optB86b-vdW gives rhombohedral ordered BiIn0.5Al0.5Se3 (R3m, No. 160) a calculated least direct gap of 0.51 eV.
HSE06 hybrid DFT gives tetragonal Na2BaAg2Se3 (P-4m2, No. 115) a calculated least direct gap of 1.60 eV.
r2SCAN meta-GGA predicts that RbBi2O2F3 (Cmcm) has a calculated least direct gap of 4.02 eV.
HSE06 hybrid DFT predicts that KBrO3 (R3m) has a calculated least direct gap of 5.19 eV.
HSE06 hybrid DFT gives monoclinic InZrS3Cl (P21/m, No. 11) a calculated least direct gap of 2.06 eV.
HSE06 hybrid DFT gives orthorhombic K2CuP (Cmcm, No. 63) a calculated least direct gap of 1.99 eV.
r2SCAN meta-GGA predicts that NbOCl3·H2O (P21) has a calculated least direct gap of 3.22 eV.
HSE06 hybrid DFT predicts that tetragonal Bi2ScO4I (P4/mmm, No. 123) has a calculated least direct gap of 2.91 eV.
HSE06 hybrid DFT gives HgZn4Te5 (Imm2) a calculated least direct gap of 1.64 eV.
HSE06 hybrid DFT predicts that K2Na4S3 (I4/mmm) has a calculated least direct gap of 3.47 eV.
HSE06 hybrid DFT predicts that tetragonal Na2FeAgAs2 (P-4m2, No. 115) has a calculated least direct gap of 1.03 eV.
HSE06 hybrid DFT gives tetragonal InAsO4 (I-4, No. 82) a calculated least direct gap of 5.09 eV.